a-Al₂O₃ with a surface OH coverage of 7.2 per nm², Mo(CO)6 adsorbed on a full inhibitor layer of pivalic acid (bound by tBuCOOH + OH* → C5H9O2* + H2O; 3.6 per nm²), less one molecule per cell,, 1.11 nm² cell by transition-state theory on rev-vdW-DF2//r2SCAN+rVV10 (remark: not checked against measurements; one patch of a glass that a learned potential made; the slab has a lower form; with estimated vibrations) => log10 of the rate coefficient for molecular desorption in s⁻¹ at 150 °C 12.5
a-SiO₂ with a surface OH coverage of 4.1 per nm², tricarbonyl(cycloheptatriene)molybdenum adsorbed on a full inhibitor layer of trimethoxy(propyl)silane (bound by Si(nPr)(OMe)3 + H* → SiC5H13O2* + CH4O; 2.8 per nm²), 1.45 nm² cell by transition-state theory on HSE06-D3(BJ)//r2SCAN+rVV10 (remark: not checked against measurements; one patch of a glass that a learned potential made; the slab has a lower form; with estimated vibrations) => log10 of the rate coefficient for molecular desorption in s⁻¹ at 150 °C 11.8, log10 of the rate coefficient for molecular desorption in s⁻¹ at 250 °C 13.0
amorphous HfO2 with 6.7 OH per nm², tetrakis(dimethylamido)hafnium adsorbed on a full inhibitor layer of methanethiol (bound by MeSH + OH* → CH3S* + H2O; 3.3 per nm²), 1.19 nm² cell by transition-state theory on HSE06-D3(BJ)//r2SCAN+rVV10 (remark: not checked against measurements; one patch of a glass that a learned potential made; with estimated vibrations) => log10 of the rate coefficient for molecular desorption in s⁻¹ at 150 °C 11.7
clean (110) surface of tungsten, Si2Cl6 adsorbed on a full inhibitor layer of butanethiol (bound by BuSH → C4H9* + S* + ½ H2; 2.7 per nm²), less one molecule per cell,, 1.48 nm² cell by transition-state theory on optB88-vdW//r2SCAN+rVV10 (remark: not checked against measurements; with estimated vibrations) => log10 of the rate coefficient for molecular desorption in s⁻¹ at 250 °C 11.0, log10 of the rate coefficient for molecular desorption in s⁻¹ at 400 °C 12.6
a-Si₃N₄ surface bearing 4.3 NH₂ groups and 4.3 NH groups per nm², (cyclopentadienyl)tris(dimethylamido)hafnium adsorbed on a full inhibitor layer of methanesulfonic acid (bound by MeSO3H + NH2* → CH3SO3* + NH3; 3.4 per nm²), 1.16 nm² cell by transition-state theory on rev-vdW-DF2//r2SCAN+rVV10 (remark: not checked against measurements; one patch of a glass that a learned potential made; the slab has a lower form; with estimated vibrations) => log10 of the rate coefficient for molecular desorption in s⁻¹ at 150 °C 11.9
amorphous Si₂N₂O surface terminated with 1.7 NH₂, 3.4 OH and 3.4 NH groups per nm², HfCl4 adsorbed on a full inhibitor layer of (dimethylamino)trimethylsilane (bound by SiMe3(NMe2) + H* → SiC3H9* + C2H7N; 2.5 per nm²), 1.18 nm² cell by transition-state theory on ωB97M-V//r2SCAN+rVV10 (remark: not checked against measurements; one patch of a glass that a learned potential made; the slab has a lower form; with estimated vibrations) => log10 of the rate coefficient for molecular desorption in s⁻¹ at 150 °C 9.6, log10 of the rate coefficient for molecular desorption in s⁻¹ at 250 °C 11.3, log10 of the rate coefficient for molecular desorption in s⁻¹ at 350 °C 12.5
bare Pt(111), tetrakis(dimethylamido)hafnium adsorbed on a full inhibitor layer of butanethiol (bound by BuSH → C4H9S* + ½ H2; 5.4 per nm²), less one molecule per cell,, 1.67 nm² cell by transition-state theory on rev-vdW-DF2//r2SCAN+rVV10 (remark: not checked against measurements; with estimated vibrations) => log10 of the rate coefficient for molecular desorption in s⁻¹ at 150 °C 12.2
Si(100)-(2×1) with two H per dimer, one on each dimer atom, trimethoxy(propyl)silane adsorbed, 1.18 nm² cell by transition-state theory on HSE06-D3(BJ)//r2SCAN+rVV10 (remark: not checked against measurements) => log10 of the rate coefficient for molecular desorption in s⁻¹ at 150 °C 11.6, log10 of the rate coefficient for molecular desorption in s⁻¹ at 250 °C 12.8
clean TiN (100) facet, tricarbonyl(trimethylenemethane)ruthenium adsorbed on a full inhibitor layer of hexafluoroacetylacetone (enol) (bound by Hhfac → C5HO2F6* + ½ H2; 2.8 per nm²), 1.78 nm² cell by transition-state theory on optB88-vdW//r2SCAN+rVV10 (remark: not checked against measurements; its electronic state is in doubt; with estimated vibrations) => log10 of the rate coefficient for molecular desorption in s⁻¹ at 150 °C 12.2
clean (0001) surface of ruthenium, tetrakis(tert-butoxo)hafnium adsorbed on a full inhibitor layer of ethanol (bound by EtOH → C2H5O* + ½ H2; 5.7 per nm²), 1.57 nm² cell by transition-state theory on r2SCAN+rVV10 (remark: not checked against measurements; with estimated vibrations) => log10 of the rate coefficient for molecular desorption in s⁻¹ at 150 °C 11.8
clean (111) surface of copper, tetrakis(ethylmethylamido)hafnium adsorbed on a full inhibitor layer of ethanol (bound by EtOH → C2H5O* + ½ H2; 4.7 per nm²), less one molecule per cell,, 1.48 nm² cell by transition-state theory on rev-vdW-DF2//r2SCAN+rVV10 (remark: not checked against measurements; with estimated vibrations) => log10 of the rate coefficient for molecular desorption in s⁻¹ at 150 °C 12.0
bare Mo(110), tricarbonyl(cycloheptatriene)molybdenum adsorbed on a full inhibitor layer of butanal (bound by butanal → C4H7O* + ½ H2; 5.9 per nm²), less one molecule per cell,, 1.54 nm² cell by transition-state theory on rev-vdW-DF2//r2SCAN+rVV10 (remark: not checked against measurements; with estimated vibrations) => log10 of the rate coefficient for molecular desorption in s⁻¹ at 150 °C 12.8